DFT results

Calculations on rutile O2Ti (space group P42/mnm, tetragonal) (+0.75% biaxial strain parallel to (001)) with r2SCAN meta-GGA yield a wavenumber of the lowest-lying optical phonon at the Brillouin zone centre (negative if imaginary) of 49.36 cm^-1.

With PET-OMAD-S (machine-learned potential), we obtain for CMoSiW (space group Pmm2, orthorhombic) (+1% biaxial strain parallel to (100)) a strain energy of 2.347 meV atom⁻¹ and an average of the two in-plane principal stresses (tension taken as positive) of 3.009 GPa.

With DFT (PBE), we obtain for AlAs2Ga3P2 (space group Pmm2, orthorhombic) a length of lattice vector a of 3.976 Å, a unit cell dimension b of 3.976 Å, a cell length c of 11.24 Å, a calculated density of 4.185 g cm⁻³ and a mean nearest-neighbour (NN) spacing of 2.419 Å.

Calculations on CHf2N (space group Pmmn, orthorhombic) (-2.4% biaxial strain parallel to (100)) with PET-MAD-S 1.6 (machine-learned potential) yield a volume per atom of 11.7 Å³/atom.

Calculations on CoFe3Mn4Pt4 (space group Pmm2, orthorhombic) with DFT (PBEsol) yield a density of states within about 0.4 eV of the Fermi energy of 1.077 states/eV per atom, an electron spin polarization in an energy window around EF of -30.64 % and a max. atomic spin moment ms of 3.641 Bohr magnetons.

With DFT (PBEsol), we obtain for HgFeAl4Se8 (space group F-43m) (on the lattice of HgFeAl4S8) a calculated energy band gap of 0.00 eV.

With DFT (PBEsol), we obtain for Hf3O8Zr (space group I-42m, tetragonal) (-2% [001] uniaxial strain) a volume per atom of 10.7 Å³/atom.

In experiments on unstrained ClLi (rock-salt, Fm-3m), the band gap is 9.5 eV (approximate). With HSE06@PBE, we obtain for wurtzite ClLi (+3% [0001]/[11-20] shear strain) a calculated minimum direct band gap of 7.276 eV.

With DFT (PBE), we obtain for Ba3Pb3Nb4S16 (space group C2/m) a volume per atom of 29.3 Å³/atom.

Calculations on a 2D sheet of GeS2Sn (keeping the SnGeSe2 lattice) with HSEsol yield a calculated minimum direct band gap of 2.441 eV.

Calculations on NbO5Ta (space group Cm, monoclinic) with r2SCAN meta-GGA yield a d_min(Ta–first shell) of 1.833 Å and a distance from tantalum to the furthest atom in its first coordination sphere of 2.089 Å.

With HSE06@PBE, we obtain for LaO6RbSrTe (space group F-43m, cubic) a calculated energy band gap of 4.84 eV.

With DFT (PBEsol), we obtain for Fe3Ni2Re3 (space group Amm2, orthorhombic) a formation enthalpy of 0.01 eV/atom.

Calculations on As5Ga4In (space group I-4m2, tetragonal) (-3% biaxial strain parallel to (110)) with GFN1-xTB (tight binding) yield a volume per atom of 23.5 Å³/atom.

With BLYP, we obtain for Bi2Y (space group Cmcm, orthorhombic) a formation enthalpy of -0.45 eV/atom.

With WC, we obtain for N4NbTi3 (space group Pm-3m, cubic) a Hill-averaged Poisson ratio of 0.227, a speed of sound (longitudinal, polycrystalline) of 9.597 km s⁻¹, a shear sound speed (polycrystalline) of 5.701 km s⁻¹ and a Debye characteristic temperature from elastic data of 879.4 K.